Simulation summary

With HSE06, we obtain for V_N defect in the interface region of Al2O3 on GaN(0001) (depth 4.1 Å in the GaN, Ga-polar (0001) face against Al2O3, interface 1) (remark: one site in one model; a metastable level; this method missed its lab check) an Et − Ev (+3/+2), GaN of 0.52 eV and an Et − Ev (+2/+1), GaN of 0.45 eV.

Calculations on an O vacancy with 2 N in place of 2 O beside it near the interface of Al2SiO5 on GaN(0001) (0.8 Å from the Ga-face GaN (0001) interface (interface 1) into the amorphous Al2SiO5) with r2SCAN (remark: one site in one model; a metastable level in HSE06; includes a wider rearrangement of the stack; its depth differs with its charge; the same calculation in HSE06 missed its lab check) yield an Et − Ev (+1/0), GaN of 0.06 eV.